First-principles data

compound  case  method  largest Si-Si-Si angle (at the central atom) [degrees]
gaseous i-Si4H10⁻  doublet, anion of: isotetrasilane  ωB97X-D3(BJ)  152